Computed values

r2SCAN+rVV10 predicts that a substrate-free Hf0.5Zr0.5O2 film with a thickness of 8 cation layers, cut parallel to the (110) plane of the polar Pca21 crystal (alternating hafnium and zirconium planes, polar along c, 1 by 2 cell, both faces bare) (remark: not checked against measurements) has an average cation Bader charge in cation layer 1 from the surface (averaged over both surfaces) of 2.59 e, an average cation Bader charge in cation layer 2 from the surface (averaged over both surfaces) of 2.66 e, an average cation Bader charge in cation layer 3 from the surface (averaged over both surfaces) of 2.67 e and an average cation Bader charge in cation layer 4 from the surface (averaged over both surfaces) of 2.67 e. r2SCAN+rVV10 predicts that a nonpolar o-phase (Pbcn) HfO2 (100) film with 6 layers of metal ions and vacuum on both sides (indexed with a = 4.9 Å, b = 5.7 Å, c = 5.2 Å, coverage of 1 H2O per 30 Å² on each surface) (remark: not checked against measurements) has an average cation Bader charge in cation layer 1 from the surface (averaged over both surfaces) of 2.62 e, an average cation Bader charge in cation layer 2 from the surface (averaged over both surfaces) of 2.66 e and an average cation Bader charge in cation layer 3 from the surface (averaged over both surfaces) of 2.66 e. r2SCAN+rVV10 predicts that a free-standing (211) film of 4 cation layers cut from antipolar orthorhombic (Pbca) ZrO2 (indexed on a 10.1 × 5.3 × 5.1 Å cell, bare) (remark: not checked against measurements) has an average cation Bader charge in cation layer 1 from the surface (averaged over both surfaces) of 2.65 e and an average cation Bader charge in cation layer 2 from the surface (averaged over both surfaces) of 2.68 e.